Simulation summary

Q: What does CCSD(T)//ωB97X-D3(BJ) give for the gas-phase dissociation InMe(NEtMe) → InMe + NEtMe (remark: not checked against measurements)?
A: The ΔE_diss(0 K) is 1.09 eV.

Q: What does LAK ΔSCF on r2SCAN geometries give for an O atom (of a hydroxyl; neighbours Zn at 2.05 Å (which has 4 O), Zn at 2.06 Å (5 O), In at 2.18 Å (6 O); H at 0.999 Å; 1.0 Å from the defect) at interstitial H (charge -1; as a hydroxyl; nearest metals Zn at 2.4 Å, Zn at 2.5 Å, Zn at 2.5 Å, Ga at 2.7 Å and In at 2.8 Å) in amorphous In-Ga-Zn-O (In:Ga:Zn = 5:1:6) (remark: a learned potential made the glass; it may ionize in a larger cell; metals trap two of the electrons, and in HSE06 such forms are almost never as stable as charge +1; includes a lasting rearrangement of the glass; without the cell's charged background, about 0.2 eV higher per unit of positive charge)?
A: The O 1s XPS binding energy shift vs. the mean over O atoms in the defect-free film is 0.67 eV.

Task: estimate the PBEsol ΔSCF on r2SCAN+rVV10 geometries result for a C atom (in C8H23HfN4; bonded to 3 H and N; one of 7 alike) of reacted Hf(NMe2)4 (split into C8H23HfN4 (on W) and H (on W)) on adsorbate-free W(110) (coverage 0.88 per nm²) (remark: not checked against measurements; other products may be lower).
Answer: C 1s core-level shift (CLS) referenced to C with 3 H and one N as neighbors in the free Hf(NMe2)4 molecule, with the adsorbate-free substrate's work function added -0.42 eV

Task: estimate the rev-vdW-DF2//r2SCAN+rVV10 result for the reaction H(surface) + HBr(g) → Br(surface) + H2(g) on Si(110), with one H on each top Si atom, after replacing 0.8 H per nm² by Br (1.25 nm² cell) (remark: r2SCAN+rVV10 missed its lab check on metals).
Answer: integral reaction energy at this coverage, averaged from zero coverage -0.89 eV

Task: estimate the r2SCAN ΔSCF on HSE06 geometries result for the mean line of the regular Ga atoms inside the GaN in a stack of HfO2 on (0001) GaN (remark: one small model of the interface).
Answer: Ga 2p core-level shift vs. GaCl3 gas (solid BE from the GaN VBM, gas BE from the vacuum level) -10.54 eV

Q: What does optB88-vdW on rev-vdW-DF2 geometries give for an ordered monolayer of the carboxylic acid C3H6O2 (R-COOH → RCOO* + H*, R = ethyl, H* on a surface anion) on clean (-111) surface of monoclinic HfO2 (remark: not checked against measurements; a small difference, which magnifies errors)?
A: The energy change per molecule added on taking the packing density from 2.29 to 4.58 per nm² (negative if energy is released) is -1.8 eV.

Q: What does DFT (r2SCAN) give for amorphous gallium zinc oxide (2:1 Ga:Zn) with one O replaced by N (at an O site originally bonded to Ga at 1.87 Å, Ga at 1.90 Å, Ga at 1.94 Å) (remark: a learned potential made the glass; not checked against measurements, and a related check on crystals missed; one site in one model)?
A: The transition level ε(+/-) measured from the VBM is 0.50 eV.

Q: What does r2SCAN+rVV10 give for the reaction AlH* + F* + H2(g) → AlH2* + HF(g) at a top Al atom (originally bonded to 2 O and 2 F) on amorphous Al2O3 film surface carrying 7.2 fluorine atoms per nm² (1.11 nm² cell) (remark: not checked against measurements; a state may be metastable; one patch of a glass that a learned potential made; the surface is metastable, as it has a lower form)?
A: The reaction energy of the ligand's uptake is 2.22 eV.